## Rh (Fm-3m), randomly placed Ga atoms on Rh sites, 2.9 per 100 lattice sites, atoms at rest, averaged over directions
PBEsol + Kubo-Greenwood results
electrical resistivity in the T → 0 limit: 9.7 uOhm cm
residual electrical resistivity normalized by defect concentration: 3.4 μΩ cm per % of sites